DD-r2SCANH predicts that LiAgB2Te4 in I-4, tetragonal has a computed E_g^dir of 2.251 eV.